Computed values

formula & space group & system & functional & remark & result \\
\hline
ordered Hf$_{0.5}$Ti$_{0.5}$Si$_{2}$ & No. 13 & (001) face, 6.0-Å-thick slab & PBEsol & - & mean NN distance 2.487 Å; film thickness t from the outermost nuclear positions 4.909 Å; minimum atomic pair distance r$_{min}$ 2.424 Å \\
MgZn$_{2}$O$_{3}$ & No. 119 & neutral $\mathrm{Mg_{Zn}}$, in-plane strain: -2.4% biaxial, plane: (001), cell size: 30 atoms, μ$_{i}$ = μ$_{i}$(pure element) & PBE & doubtful: it includes the strain energy of another functional's geometry & formation energy E$_{f}$ -2.2 eV \\
NiClI & No. 160 & - & PBE+D3(BJ) & - & single-crystal elastic constant C33 31.12 GPa; single-crystal elastic constant C44 6.85 GPa; ν$_{H}$ 0.270 \\
Al$_{2}$GeSiO$_{7}$ & No. 8 & (010) face, 7.8-Å-thick slab & r2SCAN & - & surface formation energy 1.8 J m⁻² \\
NiAl$_{5}$ & No. 12 & $\mathrm{Ge_{Al}}$ (site 1 of 3), +4.5% biaxial strain in the (001) plane (cubic {111}), 5% Ge substitution & PBEsol & - & electronic DOS in a window of about ±0.4 eV centered on the Fermi energy 0.412 states/eV per atom \\
YAlO$_{3}$ & - & (11-20) film, ≈11 Å thick, O → Se substitution at the outermost O sites & HSE06@PBE & - & computed E$_{gap}$ 3.9 eV \\
Cd$_{3}$S$_{2}$Te & No. 164 & (11$\bar{2}$0) face, 8.0-Å-thick slab & r2SCAN & - & electron affinity χ 4.6 eV \\
ordered Sn$_{0.25}$Si$_{0.75}$O$_{2}$ & No. 71 & neutral $\mathrm{V_{Si}}$ (4-fold site), 36-atom cell, chemical potentials of the pure elements & PBE & - & formation energy E$_{f}$ 12.0 eV \\
4H-Ge & - & (0001) face, H-terminated 6.7 Å slab & r2SCAN & - & ionisation energy 4.8 eV \\
Nb$_{2}$W$_{3}$Mo$_{2}$ & No. 12 & (001) face, 14.0-Å-thick slab & r2SCAN & - & WF 4.0 eV \\
Hf$_{2}$ZrMoC$_{4}$ & No. 12 & (010) face, 4.9-Å-thick slab & PBEsol & - & electronic DOS in a window of about ±0.2 eV centered on the Fermi energy 0.463 states/eV per atom \\
Pt$_{2}$Al$_{3}$ & No. 164 & (10$\bar{1}$0) face, 10.9-Å-thick slab & PBEsol & - & electronic DOS in a window of about ±0.2 eV centered on the Fermi energy 0.276 states/eV per atom \\